{"compound": "La₃Si₂CO₉F₃", "space_group": "Amm2", "method": "r²SCAN", "average electron effective mass [m_0]": 0.73}
{"compound": "Na₉TaV₂Te₁₂", "space_group": "P3m1", "method": "r²SCAN", "average electron effective mass [m_0]": 0.64}
{"compound": "Cs₂MgBr₄", "space_group": "I4/mmm", "method": "LDA", "average electron effective mass [m_0]": 0.34}
{"compound": "BiSb₃O₂S₄", "space_group": "Cm", "method": "WC", "average electron effective mass [m_0]": 0.25}